First-principles data

Calculations on BiTa6O10(AsO4)5 (No. 81) with evGW0 yield a computed VBM–CBM gap of 3.75 eV.
With r2SCAN, we obtain for the Ni5AlSi(102) surface (No. 123) an E_vac − E_F of 4.60 eV.
With r2SCAN, we obtain for TaPO5 (No. 115) a net magnetization of 0.00 μ_B/atom.
Calculations on NbO(AsO4) (No. 14) with r2SCAN yield a r2SCAN high-frequency relative permittivity of 4.00.
With HSE06, we obtain for La2Ti3O9 (No. 140) a computed VBM–CBM gap of 3.93 eV.
Calculations on interstitial H in ZnB3N3Te (P-3) with the study of a defect (r2SCAN+rVV10, against HSE06's band edges) yield an energy of formation of the defect with the Fermi energy at the gap centre, in the growth limit that favours it of 1.63 eV.
With HSE06, we obtain for kyanite-type Al2GeO5 a computed smallest valence-to-conduction band separation at the same k-point of 6.06 eV and a computed electronic band gap E_g with SOC included of 5.99 eV.
Calculations on a neutral Se vacancy (V_Se) in Mg2WMo5Se8 (No. 1) (Se-rich limit) with r2SCAN yield a formation energy E_f of 3.28 eV.
With r2SCAN, we obtain for Y2Nb3N (P4/nmm) an average volume per atom of 19.1 Å³/atom.
Calculations on the Pt3CuAg2(01-11) surface (No. 164) with r2SCAN+rVV10 yield an E_vac − E_F of 5.05 eV.
With r2SCAN, we obtain for Mo3Pd25In4 (Pm-3m) a bulk modulus K of 186 GPa.
With r2SCAN+U, we obtain for CoTi4(PO4)6 (No. 148) (remark: the magnetic order is undecided) a net magnetization of 0.09 μ_B/atom.